Calculated properties

formula & symmetry & system & theory & remark & result \\
\hline
3C-SiC & F-43m & Li on Si's site, charge -1, 2 unpaired electrons, no free-carrier scattering, 1e20 defects/cm³ & PBEsol (partly with r2SCAN force constants) + T-matrix and Boltzmann transport & the same calculation in r2SCAN missed its lab check on dopants that give free carriers; the defect's scattering is probably a little low; leaves out scattering by the defect's spin or reorientation; rough, as its electronic state depends on the k-points; sensitive to a small gap between the defect's levels & mean phonon-defect scattering rate at 2 THz (force-constant perturbation only) 0.60 ns⁻¹; mean phonon-defect scattering rate at 3 THz (force-constant perturbation only) 3.6 ns⁻¹; mean phonon-defect scattering rate at 4 THz (force-constant perturbation only) 22 ns⁻¹; mean phonon-defect scattering rate at 6 THz (force-constant perturbation only) 160 ns⁻¹; mean phonon-defect scattering rate at 8 THz (force-constant perturbation only) 130 ns⁻¹; mean phonon-defect scattering rate at 12 THz (force-constant perturbation only) 130 ns⁻¹ \\
cubic gallium monoarsenide & - & zinc interstitial, q = +1, S = 1/2, n$_{def}$ = 1 × 10²⁰ cm⁻³, no scattering by free electrons or holes & HSE06 (partly with r2SCAN force constants) + T-matrix and Boltzmann transport & the same calculation in r2SCAN missed its lab check on dopants that give free carriers; the defect's scattering is probably a little low; leaves out scattering by the defect's spin or reorientation; from a small supercell, whose images affect the defect strongly & mean phonon-defect scattering rate at 0.5 THz (force-constant perturbation only) 0.014 ns⁻¹; mean phonon-defect scattering rate at 1 THz (force-constant perturbation only) 0.24 ns⁻¹; mean phonon-defect scattering rate at 1.5 THz (force-constant perturbation only) 2.3 ns⁻¹; mean phonon-defect scattering rate at 2 THz (force-constant perturbation only) 29 ns⁻¹; mean phonon-defect scattering rate at 3 THz (force-constant perturbation only) 30 ns⁻¹; mean phonon-defect scattering rate at 4 THz (force-constant perturbation only) 54 ns⁻¹ \\